DFT results

The ligand transfer F* + CCl4 → Cl* + CFCl3, which hands Cl to a top Hf atom (originally bonded to 6 F) on (100) HfF4 (1.52 nm² surface cell) was studied in ωB97M-V//r2SCAN+rVV10 (remark: not checked against measurements), where its energy of the deepest well located, relative to the separated reactants equals -0.60 eV and its reaction energy from the most stable bound state found to the separated products equals 0.61 eV.